First-principles data

compound & space group & system & theory & remark & result \\
\hline
amorphous In-Ga-Zn oxide (In:Ga:Zn = 4:1:1) & - & O atom (bonded to 2 In and 1 Ga; 2.85 Å from the defect) at interstitial H (charge -1; as H on metal; nearest metals Zn at 1.7 Å, In at 1.8 Å, Ga at 2.8 Å, In at 3.3 Å and In at 3.4 Å) & HSE06 on r2SCAN geometries & such values missed their lab check; a learned potential made the glass; usually not the lowest form at this charge & ¹⁷O C_Q 5.17 MHz \\
tetragonal SrTiO3 & I4/mcm & Os on Ti's site, charge -1, spin 1/2, about C4h symmetry, nucleus: Ti with 6 O at 1.85 to 2.02 Å, 3.87 Å from the atom with the most spin, mean of 2 alike & r2SCAN on HSE06 geometries & not checked against measurements; some of the distortion may be the host's own & e²qQ/h of ⁴⁷Ti -11.4 MHz \\